DFT results

Calculations on a lone Mo ad-atom on Ru(0001) (unreacted with the surface) with RPBE (remark: the same calculation in r2SCAN+rVV10 missed its lab check) yield an adatom adsorption energy vs. free atom, sign chosen so that positive means bound of 4.79 eV.
With GGA-PBEsol, we obtain for Zn at the coincidence-site-lattice interface Ru(0001)/β-Si$_{3}$N$_{4}$(0001) (one solute atom per 1.58 nm², matched at 25:3 surface cells, rotated by 30°, Si3N4 strained by 2.6% and 2.6%) (remark: the same calculation in r2SCAN missed its lab check; an idealized interface, with no sites tried inside the Si3N4) a Rice-Wang strengthening energy per solute atom (positive = strengthening, negative = embrittling), solute remaining on the Ru surface of -0.28 eV.
Calculations on the band of the symmetric C-H stretch of CH3 bonded to N (4 modes per cell) at the reacting site after the step Si-H* + HfCp(NMe2)3 → Si-Hf(C5H5)(NMe2)2* + HNMe2 on Si(100)-(2×1):H with one H bonded to each Si of every dimer (1.2 nm² cell) with GGA-PBEsol (remark: not checked against measurements; the product may have lower forms; rough, from few k-points) yield an IR band intensity per simulation cell (sum over both field directions parallel to the surface) of 330 km/mol.
With r²SCAN, we obtain for La$_{3}$Ir$_{2}$ [R-3] (r2SCAN structure) (remark: the structure isn't fully relaxed) a Sharvin conductance per unit area through the (0001) plane of 0.237 ×10¹⁵ S/m², a Sharvin conductance per unit area through the (10-10) plane of 0.268 ×10¹⁵ S/m², a Sharvin conductance per unit area through the (11-20) plane of 0.266 ×10¹⁵ S/m² and a Sharvin conductance per unit area through the (10-11) plane of 0.264 ×10¹⁵ S/m².
With HSE06, we obtain for Mo on Zr's site in ZrO2 [Pca21] (remark: a charge may not be stable; the carriers may be the host's own) a minimum stable charge state of -4 e.
Calculations on migration of the gold interstitial in aluminium nitride (AlN) (path: the lowest for long-range travel within one plane, charge +1) with HSE06 (remark: not checked against measurements) yield an E$_{mig}$ of 1.22 eV, a migration volume (positive if pressure raises the barrier) of 1.9 Å³, a rate of change of the diffusion barrier with equibiaxial tensile strain in the (001) plane of -82 meV/%, a lowest (signed) strain coefficient of the migration energy among orientations, under uniaxial tension along [100] of -34 meV/% and a highest change in migration barrier per unit tensile strain over all orientations, uniaxial stress along [100] of -18 meV/%.
Calculations on dissociation of adsorbed CH$_{2}$C into CHC* and H* on Si-terminated Mo$_{5}$Si$_{3}$(110) with r2SCAN+rVV10//rev-vdW-DF2 (remark: the same calculation in rev-vdW-DF2 missed its lab check; the barrier may be too low, as DFT didn't follow the whole path) yield a forward activation barrier from the adsorbed reactant of 1.20 eV.
Calculations on the gas-phase ion-pair formation e⁻ + WO2(NEtMe)2 → WO(NEtMe)2⁺ + O⁻ + e⁻ with B2GP-PLYP-D3(BJ)//ωB97X-D3(BJ) (remark: not checked against measurements) yield a thermochemical onset at 0 K of 12.09 eV.
Calculations on Al-substituted InGaZnO$_{4}$ (R3m, 25% of the Zn sublattice, 3.1×10²¹ cm⁻³) (crystal with Ga and Zn in separate layers, periodic array of neutral dopants, at the undoped r2SCAN lattice, no spin-orbit coupling) with LAK on r2SCAN geometries (remark: not checked against measurements) yield a doped-to-undoped band velocity ratio at the Fermi surface, corrected for supercell band folding of 0.99, an unfolded-band spectral weight at k$_{F}$ of 97 %, a contribution of aluminum orbitals to the band on the Fermi surface (FS) of 1.0 % and a contribution of the replaced host atom to the band at the Fermi surface before doping of 2.0 %.
With rev-vdW-DF2, we obtain for the reaction Ta(CH3)3Cl2* → Ta(CH3)3Cl* + Cl* on Al-terminated Al3Ta(110) (remark: this method puts whole depositions too far uphill; an adsorbed state has a lower form, perhaps behind a barrier) an energy of reaction with all species adsorbed separately of -1.81 eV.
With r2SCAN-D4/SMD//B3LYP-D4, we obtain for the aqueous cleavage of the Sn-O bond of Sn(OH)3-OGa(OH)2(H2O) (a cluster model of an oxide of In, Ga, Zn or Sn, such as IGZO or ITO) by water (3 further explicit waters, in pure water, hydrolysis) (remark: this method missed its lab check; the change with temperature is unreliable; the metal has fewer neighbors than in many solids, so may react far more easily than its film; the metal may hold too few waters; ωB97M-V's barriers on metals are below measured ones; forms with a further bridge, which can be much lower, were left out) a base-10 logarithm of the per-bond Eyring rate (s⁻¹) in neat water at 80 °C of 6.3 and a base-10 logarithm of the per-bond Eyring rate (s⁻¹) in neat water at 160 °C of 7.4.
With r2SCAN+rVV10, we obtain for the antipolar Pbca phase of Hf$_{0.5}$Zr$_{0.5}$O$_{2}$ with 6.25% Ce substitution on the cation sublattice (clamped to the polar phase's (001) plane at -3% biaxial strain, in its own lowest orientation, one quasi-random Hf15Zr15Ce2O64 cell) a Q$_{Bader}$(Ce), mean of 2.41 e, a Q$_{Bader}$(Hf), mean of 2.73 e, a Q$_{Bader}$(Zr), mean of 2.69 e and a Q$_{Bader}$(O), mean of -1.34 e.
With transition-state theory on optB88-vdW//r2SCAN+rVV10, we obtain for the reaction C11H19O2* + H2O → Hthd + OH* at a full inhibitor layer of 2,2,6,6-tetramethyl-3,5-heptanedione (enol) (bound by Hthd → C11H19O2* + ½ H2; 1.3 per nm²) on bare Cu(111) (1.48 nm² cell, gas at 10 Pa) (remark: r2SCAN+rVV10 missed its lab check on layers' densities and losses) an E$_{a}$,des of the gaseous product at 250 °C (Arrhenius) of 1.05 eV, a log10[k$_{des}$(product) (s⁻¹)] at 250 °C of 7.9 and a log10 of the reaction probability per impingement at T = 250 °C of -5.6.
With PBEsol on HSE06 geometries, we obtain for a selenium-for-oxygen substitution in indium gallium zinc oxide (InGaZnO$_{4}$) [P2/m] (Ga and Zn ordered in rows, charge +3, spin 1/2, on the O site with 1 Ga and 3 In at a mean 2.15 Å, about C1 symmetry, nucleus: Zn with 4 O at 1.94 to 2.15 Å, 2.92 Å from the atom with the most spin) (remark: this charge is never the stable one; the isotropic part lacks core polarization) an isotropic hyperfine coupling constant of ⁶⁷Zn of -3.90 MHz and a ⁶⁷Zn anisotropic hyperfine constant b (A∥ = a + 2b) of 0.44 MHz.
Calculations on the band of the bend of OH bonded to two Hf (the 2nd highest in wavenumber of 5 such; 2 modes per cell) at the reacting site after the step (O)2HfCl2* + H2O → (O)2HfCl(OH)* + HCl (earlier: HfCl4 binds at O-H and loses Cl as HCl, then the grafted group loses Cl as HCl to another O-H) on hydroxylated m-HfO$_{2}$(-111) with 2.3 terminal and 2.3 bridging OH groups per nm² (1.3 nm² cell) with GGA-PBEsol (remark: not checked against measurements; the product may have lower forms; rough, from few k-points) yield an IR band intensity per simulation cell (sum over both field directions parallel to the surface) of 290 km/mol.
With rev-vdW-DF2, we obtain for the sublimation Zn2(S2CNEt2)2(Et)2(s) → Zn2(S2CNEt2)2(Et)2(g) (molecular crystal, space group P21/c, 2 formula units per primitive cell) (remark: this method missed its lab check on differences between like compounds; probably too high, as the crystal has no thermal expansion or disorder) an entropy of sublimation at 298 K and 1 bar of 262 J/(mol K).
With r2SCAN on HSE06 geometries, we obtain for a pair made of hydrogen in an interstitial position and a phosphorus-for-silicon substitution in disilicon dinitride oxide (Si$_{2}$N$_{2}$O) [Cmc2$_{1}$] (charge -1, spin 1/2, about C1 symmetry, nucleus: Si with 3 N at 1.64 to 1.75 Å and 1 O at 1.65 Å, 4.1 Å from the atom with the most spin) (remark: this charge is never the stable one) a net spin within the atom's Voronoi cell of 0.009 electrons.
Calculations on tricarbonyl(trimethylenemethane)ruthenium adsorbed on a full inhibitor layer of aniline (bound by aniline → C6H6N* + ½ H2; 2.0 per nm²) on clean (110) surface of tungsten (1.48 nm² cell) with transition-state theory on r2SCAN+rVV10 (remark: not checked against measurements; the adsorbed molecule has taken so much charge that it has all but reacted; with estimated vibrations) yield an activation energy for molecular desorption from the Arrhenius equation at 250 °C of 5.20 eV, a log10 of the frequency factor for molecular desorption in s⁻¹ at 250 °C of 20.3, a log10[k$_{des}$,mol (s⁻¹)] at 150 °C of -41.6, a log10[k$_{des}$,mol (s⁻¹)] at 250 °C of -29.8 and a log10[k$_{des}$,mol (s⁻¹)] at 350 °C of -21.7.
Calculations on the reaction MoO$_{2}$Br$_{2}$(g) → MoO$_{2}$Br(g) + Br(g) with PBE0-D3(BJ)//ωB97X-D3(BJ) (remark: not checked against measurements) yield a D_0 of 3.61 eV.
With r²SCAN, we obtain for an O atom (bonded to 4 In; 2.91 Å from the defect) at interstitial H (charge +1; as a hydroxyl; nearest metals In at 2.5 Å, In at 2.7 Å, Ga at 2.7 Å, In at 2.8 Å and In at 2.9 Å) in amorphous 10:1:1 indium-gallium-zinc oxide (remark: such values missed their lab check; a learned potential made the glass; includes a lasting rearrangement of the glass) a ¹⁷O quadrupolar coupling constant C_Q of 1.62 MHz and a quadrupolar asymmetry of 0.77.
Calculations on atomic O adsorbed on fluorinated wurtzite ZnO(10-10), with 11.9 F per nm² (coverage 0.75 per nm²) with r2SCAN+rVV10 (remark: not checked against measurements; the surface is metastable, as it has a lower form; a bond of the surface opens) yield an electronic adsorption energy ΔE$_{ads}$, exothermic negative of -2.10 eV and an adsorption energy relative to ½ O$_{2}$ of 0.73 eV.
Calculations on dissociation of adsorbed CH$_{3}$CH into CH$_{3}$C* and H* on Si-terminated Mo$_{3}$Si(110) with r2SCAN+rVV10//rev-vdW-DF2 (remark: the same calculation in rev-vdW-DF2 missed its lab check) yield a forward activation barrier from the adsorbed reactant of 0.49 eV.
With r2SCAN+rVV10, we obtain for a Cl atom (bonded to H) of gaseous hydrogen chloride (HCl) (isolated molecule) a Cl–H bond length of 1.28 angstrom.
Calculations on an O atom (bonded to 1 Ga and 2 Zn; 2.95 Å from the defect) at an O vacancy (charge 0; the missing O was bonded to 1 Ga and 3 Zn; nearest metals Ga at 1.6 Å, Zn at 1.6 Å, Zn at 1.9 Å, Zn at 2.5 Å and Zn at 3.3 Å) in amorphous 1:3:6 indium-gallium-zinc oxide with LAK on r2SCAN geometries (remark: such values missed their lab check; a learned potential made the glass) yield a ¹⁷O quadrupolar coupling constant C_Q of 3.63 MHz.